First-principles data

Task: estimate the r2SCAN-D4//ωB97X-D3(BJ) result for the reactant adduct in the vapor-phase ligand-exchange step ScH$_{2}$Br + SiH$_{4}$ → ScH$_{3}$ + SiH$_{3}$Br (singlet) (remark: not checked against measurements).
Answer: 298 K enthalpy referenced to the isolated reactants -41.8 kJ/mol